Computed values

Within r²SCANh, Rb3La2AuS4 [P2_1/c] is found to have a calculated band gap of 1.78 eV.
Within r2SCAN, La3Ir4 [R-3] is found to have a calculated band gap of 0.00 eV.
Al16Ti7MoO40 [Pmm2] was studied in HSE06, where its calculated band gap equals 2.27 eV.
Within r2SCAN, AgAu2Sc2InO6 [C2/m] is found to have a calculated band gap of 1.66 eV.
Within r²SCANh, Pb16PdZr3Ti12O48 [Pm] is found to have a calculated band gap of 2.75 eV.
HgSe [Pm] was studied in r²SCAN+rVV10, where its calculated band gap equals 0.16 eV. Experiment gives HgSe (F-43m) a band gap of 0.0 eV (zero-gap material).
Within HSEsol, zinc-blende InAs [F-43m] is found to have a calculated band gap of 0.41 eV. Measurements on it find a band gap of 0.35 eV (zincblende, 298 K, direct).
Within HSE06, Pb15PtS32 [C2] (no spin) is found to have a calculated band gap of 0.80 eV.